DFT results

## HfZrTi2Si4 in Pm, +3.6% biaxial strain in the (001) plane, other dimensions held
revTPSS results
D(E) averaged from about 0.2 eV below to about 0.2 eV above E_F: 0.298 states/eV per atom

## LaYOsMg in F-43m, #216, on the lattice of LuYOsMg
DFT-PBE results
D(E) averaged from about 0.2 eV below to about 0.2 eV above E_F: 0.709 states/eV per atom
Fermi velocity averaged over the Fermi surface: 4.385 10⁵ m/s

## WMo2ReS8, nanosheet, +2.4% biaxial strain in its plane
DFT-PBE results
D(E) averaged from about 0.2 eV below to about 0.2 eV above E_F: 0.294 states/eV per atom
strain-induced change in total energy: 12.98 meV/atom
average in-plane stress σ_2D (+ tensile, − compressive): 2.966 N/m

## MgCu2-type SrAl2
DFT-PBE results
D(E) averaged from about 0.2 eV below to about 0.2 eV above E_F: 0.494 states/eV per atom

## ordered Hf0.5Ti0.5Si in Cmmm, #65
DFT-PBE results
D(E) averaged from about 0.2 eV below to about 0.2 eV above E_F: 0.528 states/eV per atom

## CoNi3Si4 in Pm, +4.5% biaxial strain in the (010) plane, other dimensions held
DFT-PBE results
D(E) averaged from about 0.2 eV below to about 0.2 eV above E_F: 0.334 states/eV per atom
strain-induced change in total energy: 50.53 meV/atom
mean in-plane stress σ_∥ (positive = tensile): 13.71 GPa

## barium iron niobate in P4/mmm, #123
DFT (LDA) results
D(E) averaged from about 0.2 eV below to about 0.2 eV above E_F: 0.251 states/eV per atom
spin polarisation near the Fermi level: -47.77 %
maximum spin magnetic moment on a single atom: 3.277 μB

## Zr2NCl in P-6m2, +2.4% biaxial strain in the (0001) plane, other dimensions held
RPBE results
D(E) averaged from about 0.2 eV below to about 0.2 eV above E_F: 0.440 states/eV per atom
Fermi velocity averaged over the Fermi surface: 3.548 10⁵ m/s

## RuAs in P63mc
DFT-PBEsol results
D(E) averaged from about 0.2 eV below to about 0.2 eV above E_F: 0.568 states/eV per atom
Fermi velocity averaged over the Fermi surface: 5.077 10⁵ m/s
energy per atom referenced to the Pnma structure: 578.0 meV/atom

## TaTiWMo in Pmmn, #59, -1.5% uniaxial strain along [100]
DFT-PBE results
D(E) averaged from about 0.2 eV below to about 0.2 eV above E_F: 0.998 states/eV per atom

## Ir2Co3 in Immm, #71, -2.25% biaxial strain in the (001) plane
DFT-PBE results
D(E) averaged from about 0.2 eV below to about 0.2 eV above E_F: 1.277 states/eV per atom
spin polarisation near the Fermi level: -24.89 %
maximum spin magnetic moment on a single atom: 1.624 μB
strain-induced change in total energy: 19.08 meV/atom
mean in-plane stress σ_∥ (positive = tensile): -10.81 GPa

## AuCuPtSn in F-43m, #216
PW91 results
D(E) averaged from about 0.2 eV below to about 0.2 eV above E_F: 0.421 states/eV per atom
Fermi velocity averaged over the Fermi surface: 8.443 10⁵ m/s